Computed values

[r2SCAN meta-GGA] Ta3Al in Cmcm, (010) surface, 9.5 Å film: mean nearest-neighbour distance = 2.760 Å, film thickness (nucleus to nucleus) = 7.233 Å, shortest interatomic contact = 2.704 Å
[r2SCAN+SOC] NbRu2Al in Fm-3m: DOS within ~0.4 eV of EF = 0.075 states/eV per atom
[MS-B86bl] Hf5N4 in No. 166, tantalum dopant on a hafnium site (site 1 of 3), on 1 of 20 sublattice sites (remark: doubtful: the average over energy may be far from the value at the Fermi level itself, and can even change the other way): DOS within ~0.4 eV of EF = 0.409 states/eV per atom
[HSE06 hybrid DFT] Cr8N(100) surface in No. 136, thickness t = 16.5 Å: DOS within ~0.2 eV of EF = 0.532 states/eV per atom
[GGA-PBEsol] Ag5Al3 in R3m, (11-20) surface, 5.8 Å film: DOS within ~0.2 eV of EF = 0.293 states/eV per atom
[r2SCAN meta-GGA] ScHf2Zr3N6 in C2/m: DOS within ~0.4 eV of EF = 0.273 states/eV per atom
[HSE06 hybrid DFT] MgCdZnTe3 in No. 8: average volume per atom = 32.6 Å³ per atom
[HSE06 hybrid DFT] TiB in Pnma, F substituting for B, 1 in 16: substitution energy E_sub = 0.07 eV
[HISS] Na3LaCl6(11-20) surface in No. 148, thickness t = 14.0 Å: valence band maximum below the vacuum level = 8.42 eV
[AM05] Ru2Co5 in No. 166 (remark: doubtful: it includes the strain energy of another functional's geometry): formation energy from the elements = 0.16 eV/atom
[r2SCAN meta-GGA] hexagonal GeSb4Te7 in P-3m1, B substituting for Sb (site 2 of 2), 1 in 12: calculated largest energy gap near the Fermi level = 0.252 eV, calculated energy separation between the highest filled and lowest empty states = 0.252 eV; vs experiment: GeSb4Te7 (amorphous): optical gap = 0.5 eV (film, optical transmission)
[r2SCAN+rVV10] WRuNi2 in No. 119, gold dopant on a ruthenium site, on 1 of 8 sublattice sites: DOS within ~0.4 eV of EF = 0.848 states/eV per atom
[OFR2] Ca2Zn2As3 in No. 2, neutral arsenic on the calcium site (10-fold site), periodic cell with 28 atoms: calculated energy separation between the highest filled and lowest empty states = 0.000 eV
[PET-OMat-S (machine-learned potential)] W2MoAl3N6 in No. 156, neutral aluminum vacancy defect (site 2 of 3), pure-element reservoirs, 48-atom supercell: E_form = 6.67 eV
[GGA-PBEsol] BaSi2 in Pnma, Rh substituting for Si (site 2 of 3), 1 in 16: a = 8.659 Å, cell length b = 6.652 Å, length of lattice vector c = 11.49 Å, average distance from the dopant site to its 3 nearest neighbors = 2.461 Å, ΔV_atom/V_atom = -0.528 %
[HSE12s] Ba5Zn4Ga(110) surface in No. 123, thickness t = 5.6 Å (remark: doubtful: it includes the strain energy of another functional's geometry): E_surf = 0.42 J/m²
[HSE06 hybrid DFT] AgCl in R3m, (11-20) surface, 8.4 Å film: valence band maximum below the vacuum level = 7.55 eV; vs experiment: AgCl (Fm-3m): ionisation energy = 7.55 eV (UPS)
[MACE-MPA-0 (machine-learned potential)] Y2IrNi(110) surface in No. 225, thickness t = 9.5 Å: E_surf = 1.05 J/m²
[WC] BaSn2F5I in Pmma, S substituting for F (site 3 of 3), 1 in 20 (remark: doubtful: the moment doesn't fit the electron count, so bands are partly filled on this k-mesh): total spin magnetic moment of the cell = 0.660 μB, largest local magnetic moment (spin contribution) = 0.124 μB
[HSE06 hybrid DFT] SrPdBi2O6 in No. 146, antimony dopant on a bismuth site (site 2 of 2), on 1 of 8 sublattice sites (remark: doubtful: it includes the strain energy of another functional's geometry): substitution energy E_sub = -0.16 eV
[GGA-PBEsol] Fr2TaOCl5(100) surface in No. 107, thickness t = 10.6 Å: calculated lowest direct bandgap = 2.646 eV
[PBEsol+SOC] delafossite CuInO2 in R-3m, Mo substituting for In, 1 in 7: total spin magnetic moment of the cell = 2.92 μB, largest local magnetic moment (spin contribution) = 2.320 μB, highest atom-resolved orbital moment mL in absolute value = 0.076 μB
[r2SCAN meta-GGA] YPd6Zn5, (010)-oriented slab, thickness ≈ 12 Å, indexed as {110} in the underlying tetragonal cell, Pt substituted for the outermost Pd: DOS within ~0.2 eV of EF = 0.382 states/eV per atom
[r2SCAN+SOC] SrCuGe in No. 129: DOS within ~0.4 eV of EF = 0.486 states/eV per atom